1. (110) B2 PdCu surface (space group Pm-3m): GGA-PBE surface energy γ 1.41 J/m2
2. (120) Ni4SiP surface (space group Pmn2_1): PET-MAD (on structures that it relaxed, not DFT) energy barrier for dissociating gaseous H2 on the surface from a machine learning force field (MLFF), with structures optimised by the same model 0.00 eV, H2 dissociation barrier from the adsorbed state, with energies and relaxed structures from a machine-learned interatomic potential 0.07 eV
3. Ba2SbBr (space group R-3m): HSE06 calculated direct band gap 1.57 eV
4. ZrN (B1) at N richness 0.2: our DFT code (PBE, five facets) {100} area fraction 100 %, average work function Φ_avg 2.32 eV, scatter in the work function φ 0 meV
5. Zn-doped GaP (1×10¹⁴ cm⁻³) under +0.6% strain: effective-mass theory with HSE06 parameters and dopant level dopant ionisation energy 50.3 meV, r_rms 2.25 nm
6. (110) Pd4P surface (space group P-42_1c): RPBE RPBE ΔE_ads(*C) 2.66 eV
7. rock-salt ThC (space group Fm-3m): GGA-PBE volume 19.1 A^3/atom
8. YPS4 (space group P-1): r²SCAN+rVV10 net magnetization 0.00 μB/atom
9. ZnBe2O3 (space group Imm2): GW (G0W0@r²SCAN) calculated energy gap 6.16 eV
10. SrSn2Br6 (space group C2/m), (201) surface: r²SCAN+rVV10 electron affinity χ from a semilocal functional 3.88 eV, semi-local DFT ionization potential (IP) 6.89 eV
11. V6Au4Al2C3 (space group R-3m): r²SCAN density 9.96 g cm⁻³, cohesive energy of the solid 5.22 eV per atom, electronic density of states at the Fermi level N(E_F) 0.548 per eV per atom
12. (011) In3SnCl5 surface (space group Pc): r²SCAN+rVV10 surface energy γ 0.19 J/m2
13. MgIn2O2Cl4 (space group C2/m), gap: HSE06, wavelength: 589, thickness: 500: r²SCAN calculated Kane parameter E_p for the transition across the lowest direct bandgap 0.42 eV
14. Co2MnGe (space group Fm-3m): r²SCAN largest local moment 3.17 μB, J_s 1.27 T, magnitude of the spin polarisation P at the Fermi energy 81 %, energy change from FM to the most stable non-FM ordering 150 meV per magnetic atom [measured: ordered moment = 3.6 μB (L21, for Mn), saturation magnetisation = 1.259 T (L21)]
15. post-perovskite NaNiF3: r²SCAN enthalpy of formation -2.56 eV per atom
16. PdV2Se6 (space group C2/m): r²SCAN+rVV10 enthalpy of formation -0.63 eV per atom
17. SnO:Tl ([Tl] = 10^17.5 cm⁻³, growth temperature 450 °C, anion share 1): VASP (PBEsol with hybrid band edges) (remark: an upper limit) log₁₀ of the concentration of compensating charges in cm⁻³ 12
18. BaBe3Se4 (space group C2/m): r²SCAN+rVV10 density 4.52 g cm⁻³, cohesive energy of the solid 4.31 eV per atom
19. Si: the Si(001) surface with 3 P and 3 H added, and 2 Si removed, structure 47ea45: r²SCAN total energy change from the initial state -0.91 eV
20. (001) PbTi2SnO6 surface (space group P-1): r²SCAN+rVV10 surface energy γ 0.45 J/m2
21. Zn2NF (space group Pna2_1): HSE06 calculated energy gap 2.44 eV [measured: Zn2NF (phase not stated): band gap = 2.8 eV]
22. (001) CoRh3O6 surface (space group P2_1), without spin polarization: r²SCAN surface energy γ 1.45 J/m2
23. ThW2O8 (space group I4/m): r²SCAN enthalpy of formation -2.81 eV per atom [measured: ThW2O8 (phase not stated): formation enthalpy = -710.8 kcal/mol]
24. gate stack of TiN, 1.8 nm of HfO2 and 0.7 nm of interfacial SiO2 with 1 aluminum atom(s) incorporated in the cap plane and 3 nitrogen atom(s) in the oxygen plane: VASP (PBE) threshold voltage -0.178 V, log10 of the gate leakage current density -1.87 A/cm², EWF 4.03 eV